ZnRh7 in #225 | DFT-r2SCAN | formation enthalpy: -0.09 eV atom⁻¹
hexagonal cadmium sulfide, under biaxial strain of -2% in the (10-10) plane | DFT-PBEsol | mh* (harmonic average over directions): 0.327 m_e | ΔE vs. the undeformed cell: 5.338 meV per atom | direction-averaged in-plane stress σip (positive for tension): -1.577 GPa [measured: unstrained CdS (wurtzite, P63mc): hole mass = 0.8 m_e]
YSc2GaC in P4/mmm | LAK | density of states within about 0.2 eV of the Fermi energy: 0.135 states/eV per atom
Ta7Fe in Im-3m | HSE12s (remark: without LO-TO splitting) | ω_max(Γ): 206 1/cm
Ga5N4P in #119 | MACE-MPA-0 (machine-learned potential) | volume per atom: 13.2 Å³ per atom
Ni2CaSrO4 in #139 | PET-OMat-S (machine-learned potential) | G_Hill: 66.26 GPa | VRH Young's modulus: 162.6 GPa | elastic stiffness coefficient c11: 271.2 GPa | elastic stiffness coefficient c12: 31.17 GPa | elastic stiffness coefficient c13: 23.98 GPa | elastic stiffness coefficient c33: 201.5 GPa
CeRuSbO in P4/nmm | r2SCAN+SOC | density of states within about 0.2 eV of the Fermi energy: 0.663 states/eV per atom | largest local spin magnetic moment μ_spin: 0.761 μB | maximum on-site orbital magnetic moment (absolute value): 0.229 μB
Al3InO6 in #12 | TPSS | electron effective mass: 0.34 m_e